Computed values

Within r²SCAN, Ca2Ir4Ge3As (P-4m2) is found to have an energy width ΔE of the hyperbolic window of 0.00 eV and an average interband ε₂ between 800 and 2500 nm of 35. Ca2Ag3AlSn4 (P-4m2) was studied in r²SCAN, where its reflectivity at 450 nm equals 58 %, its reflectivity at 550 nm equals 51 %, its reflectivity at 633 nm equals 47 % and its reflectivity at 650 nm equals 48 %.